## Cu2MgSiSe3S in No. 8
hybrid DFT (HSE06) results
calculated least direct gap: 2.23 eV
calculated band gap with spin-orbit coupling: 2.20 eV